In$_3$P$_2$Sb (Cmc2$_1$), (110) facet, 4.2 Å slab | DFT (LDA) | valence band maximum below the vacuum level: 5.54 eV
Zn$_5$S$_2$SeTe$_2$ (R3m), (11$\bar{2}$0) facet, 4.0 Å slab | DFT (LDA) | valence band maximum below the vacuum level: 5.86 eV
CsAgBr2, (100) film, about 10 Å thick, with Cu for the outermost Ag | DFT-HSE06 | valence band maximum below the vacuum level: 5.86 eV
Rb$_2$GeBr$_2$I$_2$ (I4/mmm), (100) facet, 13.6 Å slab | TM | valence band maximum below the vacuum level: 5.02 eV
YZnAsO (R$\bar{3}$m), (11$\bar{2}$0) facet, 3.9 Å slab | SOGGA | valence band maximum below the vacuum level: 4.64 eV
BaGaAlTe$_4$ (P4/nbm), (100) facet, 16.8 Å slab | DFT (LDA) | valence band maximum below the vacuum level: 5.50 eV
Hg$_2$Zn$_3$Se$_5$ (Imm2), (100) facet, 8.2 Å slab | DFT-r2SCAN | valence band maximum below the vacuum level: 5.82 eV
Bi5SbSe3Te6 (Cm), sheet, 2 layers | HSE12 (remark: doubtful) | valence band maximum below the vacuum level: 5.73 eV